Simulation summary

Crystal  Symmetry  Method  Result
monoclinic La2Ta2C3  C2/m  r²SCAN  ρ 9.00 g/cm3; decomposition energy ΔEd (compound minus competing phases) 80 meV atom⁻¹; energy of cohesion 7.07 eV atom⁻¹; N(EF) 0.44 per eV per atom
triclinic Cd2GeSiAsP3  P1  r²SCAN  ρ 4.55 g/cm3; decomposition energy ΔEd (compound minus competing phases) 11 meV atom⁻¹; energy of cohesion 3.18 eV atom⁻¹